Calculated properties

revPBE+D3(BJ) run on rock salt OSr (Fm-3m, cubic) finished: formation energy from the elements = -2.8 eV/atom [expt.: formation enthalpy -141.1 kcal/mol (NaCl type)]